Calculated properties

rhombohedral ordered CdTe0.5S0.5 (R3m, rhombohedral); r2SCAN+rVV10; volume 29.6 Å³ per atom
tetragonal Ca2CuO2I2 (P4/mnc, tetragonal); r2SCAN+U+rVV10; volume 22.3 Å³ per atom
triclinic TlBi8In2RhTa4O28 (P1, triclinic); HSE06 hybrid DFT; volume 14.4 Å³ per atom
orthorhombic WAl2 (Immm, orthorhombic); r2SCAN meta-GGA; volume 15.1 Å³ per atom
PbAu8In7Se16 (P-4); HSEsol; volume 28.3 Å³ per atom
trigonal Al(NH3)PO4 (P3, trigonal); r2SCAN+rVV10; volume 11.4 Å³ per atom
monoclinic InPaO4 (P2/c, monoclinic); r2SCANh; volume 12.7 Å³ per atom
Ag2WO4 (Fd-3m); DFT (PBEsol); volume 14.2 Å³ per atom